crystal & case & theory & workfunction [eV] \\
\hline
L21 Co$_2$TaAl(100) surface & outermost layer 2 Co, subsurface TaAl & r2SCAN meta-GGA & 4.20 \\